[LDA on r2SCAN+rVV10 geometries] a free-standing (101) film of 6 cation layers cut from tetragonal (P42/nmc) ZrO2, indexed on a 3.6 × 3.6 × 5.2 Å cell, bare, doped with 1 Nb for Zr and 1 N for O per 45 Å² cell, dopants in the outermost cation layer (remark: not checked against measurements): ΔE_sol for host + monoclinic NbON → Nb-doped host + monoclinic ZrO2 = 0.430 eV per Nb, change in vacuum-level offset upon doping (face nearer the dopants minus far face) = -0.10 eV